A neutral aluminum vacancy defect (Vac_Al) in trigonal YScAlN₃ (space group P3m1) (calculated in a cell of 24 atoms) was studied in PBE (remark: doubtful: the moment doesn't fit the electron count, so bands are partly filled on this k-mesh), where its total spin magnetic moment of the cell equals 0.855 μB and its largest local magnetic moment (spin contribution) equals 0.158 μB.
Within r2SCAN+SOC, a neutral Pb vacancy (site 2 of 2) in Ca3La3Pb2 (space group R-3m) (32-atom cell) is found to have a density of states within about 0.4 eV of the Fermi energy of 0.861 states/eV per atom.
trigonal Sr₂CaF₆(112̄0) (space group P3̄m1) (thickness t = 3.9 Å) was studied in LDA, where its ⟨dNN⟩ equals 2.263 Å, its distance between the top and bottom atomic planes of the slab equals 2.103 Å and its minimum interatomic distance equals 2.193 Å.
face-centered cubic Au(001) (thickness t = 8.2 Å) was studied in PET-OMAD-S (machine-learned potential), where its surface energy equals 1.2 J/m2. When Au (Fm-3m) is measured, the mean surface energy is 1.4 J/m² (solid-vapor).
The (0001) surface of W4Re (space group R-3m) (4.5 Å film) was studied in EAM (force field), where its surface energy equals 3.1 J/m2.
trigonal ZrSnS₃Se (space group P3m1) was studied in r2SCAN+D3(BJ), where its unit-cell edge length a equals 3.705 Å and its c lattice constant equals 11.93 Å.
Within LDA, 3C-SiC (space group F4̄3m) is found to have a calculated minimum direct energy gap of 4.492 eV. In the lab, it shows a smallest direct gap of 6.0 eV (cubic, 300 K).
Within PBE, tetragonal Cd₂InVAs₄ (space group I4̄) is found to have a unit-cell edge length a of 6.093 Å and a c lattice constant of 11.74 Å.
Within LDA, orthorhombic AlSb(110) (space group Cmcm) (thickness t = 8.4 Å) is found to have a density of states within about 0.2 eV of the Fermi energy of 0.379 states/eV per atom.
orthorhombic ordered Ni₂Ge₀.₅Si₀.₅(010) (space group Pmn2₁) (thickness t = 10.0 Å) was studied in r2SCAN (remark: doubtful: it includes the strain energy of another functional's geometry), where its surface energy equals 2.0 J/m2.
monoclinic SnSi₂O₆ (space group C2) was studied in PBEsol, where its unit-cell edge length a equals 9.198 Å, its unit-cell parameter b equals 4.871 Å and its c lattice constant equals 5.688 Å.
Within LDA, rock-salt HfN(001) (thickness t = 11.2 Å) (remark: doubtful: it includes the strain energy of another functional's geometry) is found to have a surface energy of 1.9 J/m2.